formula; system; theory; remark; shortest distance across the site, Si-Si (charge state 0) [Å]
regular Si-Si bonding site near the interface of Si(001) with Si4O5N2; 0.1 Å into the amorphous Si4O5N2 from interface 2, at a site bonded to 1 N + 3 Si; HSE06; one site in one model; 2.27